Cs2CaMg2S4 in #12 | DFT-PBEsol (remark: doubtful) | hole mass (harmonic mean over directions): 1.277 m_e
AgCuScAlS4 in #82 | r²SCAN+D3(BJ) | hole mass (harmonic mean over directions): 1.457 m_e | highest zone-centre vibration of the computed cell: 429.6 cm⁻¹ | energy of mixing from AgCuAl2S4 and AgCuSc2S4 in the I-42m structure: -6.324 meV/atom
Sc8S5O7 in #5 | BLYP (remark: doubtful) | hole mass (harmonic mean over directions): 0.794 m_e
MgGe3O4 in #107 | optB88-vdW (remark: doubtful) | hole mass (harmonic mean over directions): 1.899 m_e
MgAs2 in I4122 | PBEsol+D3 | hole mass (harmonic mean over directions): 0.241 m_e | shear modulus (Hill average): 15.24 GPa | Young's modulus (Hill average): 40.95 GPa | elastic constant C11: 46.39 GPa | elastic constant C12: 41.03 GPa
BaCaF4 in Cmc21 | DFT (r2SCAN) (remark: doubtful) | hole mass (harmonic mean over directions): 5.047 m_e
In2Ga2TeSe2S in #8 | HSE06+D3(BJ) | hole mass (harmonic mean over directions): 0.312 m_e | shear modulus (Hill average): 19.95 GPa | Young's modulus (Hill average): 49.59 GPa | highest zone-centre vibration of the computed cell: 299.1 cm⁻¹ | energy of mixing from In4TeSe2S and Ga4TeSe2S in the Cm structure: 12.18 meV/atom | Poisson's ratio (Hill average): 0.243
SnHfO3 in #167 | DFT (r2SCAN) | hole mass (harmonic mean over directions): 0.578 m_e | energy relative to the R3m structure: 105.4 meV/atom
Rb2TlKH4 in #65 | WC | hole mass (harmonic mean over directions): 0.966 m_e
Zn5SeTe4 in I-4 | r²SCAN+rVV10 | hole mass (harmonic mean over directions): 0.238 m_e
SnGe4SiN8 in #160 | DFT-PBEsol | hole mass (harmonic mean over directions): 0.718 m_e | shear modulus (Hill average): 162.0 GPa | Young's modulus (Hill average): 393.9 GPa | elastic constant C11: 474.5 GPa | elastic constant C12: 128.9 GPa
Rb3TaTe2Po2 in Fmm2 | MVS | hole mass (harmonic mean over directions): 0.857 m_e
Ba3Mg3AsN2H3 in #146 | DFT-PBEsol (remark: doubtful) | hole mass (harmonic mean over directions): 1.601 m_e
cubic perovskite CsMgCl3 in Pm-3m | TASK (remark: doubtful) | hole mass (harmonic mean over directions): 1.469 m_e
K2PbCl6 in #164 | optB86b-vdW (remark: doubtful) | hole mass (harmonic mean over directions): 1.463 m_e
BAl3P2As2 in #25 | WC | hole mass (harmonic mean over directions): 0.292 m_e
Cs2AgRhCl6 in #225 | TASK | hole mass (harmonic mean over directions): 3.562 m_e
Al4N3P in #8 | DFT-PBEsol (remark: doubtful: the gap is so narrow that the bands may be inverted) | hole mass (harmonic mean over directions): 0.388 m_e
Ca2MoSeO8 in I-4 | DFT (LDA) (remark: doubtful) | hole mass (harmonic mean over directions): 3.134 m_e
GeSi13 in R3m | GFN1-xTB (tight binding) | hole mass (harmonic mean over directions): 0.293 m_e
Cu2CdGeS3Te in #8 | hybrid DFT (HSE06) | hole mass (harmonic mean over directions): 0.379 m_e
GaAl2BN4 in #156 | DFT (r2SCAN) | hole mass (harmonic mean over directions): 0.744 m_e
TiHfPtSe6 in P312 | DFT (r2SCAN) | hole mass (harmonic mean over directions): 0.348 m_e
K2InCl5 in #5 | mBEEF | hole mass (harmonic mean over directions): 4.371 m_e